Computed values

With r2SCAN+rVV10, we obtain for P substituting for N (next to 1 Ga and 3 In) in InGaNAs [Cm] (1 in 8) an energy of substitution of -0.26 eV.
With r2SCAN+rVV10, we obtain for Cu-site Zn in Cu₂NiAsS₄ [I4̄2m] (site fraction 1/8) an energy of substitution of -0.64 eV.